DFT results

Within PET-MAD-S 1.6 (machine-learned potential), W3Nb2 (C2/m) (remark: without LO-TO splitting) is found to have a highest zone-center phonon frequency of 209 cm⁻¹. LuSbPNF2 (Pm) (+2.4% biaxial strain in the (010) plane, other dimensions held) was studied in DFT (PBE), where its energy relative to the unstrained cell equals 8.282 meV/atom and its mean in-plane stress, positive in tension equals 3.111 GPa. Within r2SCAN+rVV10, PtCo2Nb (P4/mmm) is found to have a density of states within about 0.2 eV of the Fermi level of 0.331 states/eV per atom, a mean Fermi velocity of 3.663 10⁵ m/s, a spin polarisation near the Fermi level of -43.06 % and a largest spin moment on one atom of 0.801 μB. Ru4Nb3Ti (Cmmm) was studied in SCAN (remark: doubtful: it includes the strain energy of another functional's geometry), where its formation energy equals -0.40 eV per atom.